Calculated properties

## transition state 1 of aqueous Si-Ge bond cleavage in Si(GeH3)3-GeH3, modelling SiGe, by OH⁻ as the attacking anion with N(CH3)4⁺ as the cation, 3 further explicit waters, etchant at 1 mol/L, its parts already together, associative path; at this point: Si-O forms
B3LYP-D4/C-PCM results
internuclear distance of the scissile Si–Ge bond to the leaving group: 2.470 Å
imag. freq. (abs. value): 124 cm^-1
silicon–oxygen separation along the forming bond: 2.311 Å
angle θ between the incipient bond and the bond to the leaving group (LG): 179 degrees

## the third transition state in the aqueous cleavage of the Si-Ge bond of Si(GeH3)2(OH)-GeH3 (a cluster model of SiGe) by OH⁻ with N(CH3)4⁺, 3 further explicit waters, etchant at 1 mol/L, its parts already together, associative path; at this point: H transfer
B3LYP-D4/C-PCM results
internuclear distance of the scissile Si–Ge bond to the leaving group: 4.190 Å
imag. freq. (abs. value): 1417 cm^-1

## the second transition state in the aqueous oxidation of the Si-Ge bond of Si(OH)2F-GeH3 (a cluster model of SiGe) by H2O2, 3 further explicit waters, etchant at 1 mol/L, multistep oxidation; at this point: Ge-O forms, Si-Ge breaks, O-O breaks and H transfer
B3LYP-D4/C-PCM results
internuclear distance of the scissile Si–Ge bond to the leaving group: 2.501 Å
imag. freq. (abs. value): 472 cm^-1

## first transition state in the aqueous oxidation of the Si-Ge bond of Si(GeH3)2(OH)-GeH3 (a cluster model of SiGe) by peracetic acid with HF, 3 further explicit waters, etchant at 1 mol/L, its parts already together, multistep oxidation; at this point: Si-O forms and H transfer
B3LYP-D4/C-PCM results
internuclear distance of the scissile Si–Ge bond to the leaving group: 2.406 Å
imag. freq. (abs. value): 110 cm^-1
silicon–oxygen separation along the forming bond: 2.149 Å
angle θ between the incipient bond and the bond to the leaving group (LG): 81 degrees